DFT results

- intermetallic Pt2CoAl3 [P4/mmm]: vdW-DF3-opt1 mean density of states in a window of roughly ±0.2 eV centred on EF 0.556 states/eV per atom
- intermetallic NiAu2CuSn2 [Immm], +2.25% uniaxial strain along [001], other dimensions held: r2SCAN+SOC mean density of states in a window of roughly ±0.2 eV centred on EF 0.415 states/eV per atom